Calculated properties

At the r2SCAN+rVV10 level, the (010) surface plane of monoclinic Nb3InO9 (P2_1/c) shows a VBM depth below vacuum of 7.31 eV. At the r2SCAN level, the (010) surface of Ti2Sn3O10 (Cmm2) shows a VBM depth below vacuum of 7.80 eV. At the r2SCAN level, the (001) surface plane of tetragonal RuSrO4 (I4_1/a) shows a VBM depth below vacuum of 5.36 eV. At the r2SCAN+rVV10 level, the (111) surface plane of antifluorite K2O (Fm-3m) shows a VBM depth below vacuum of 2.09 eV.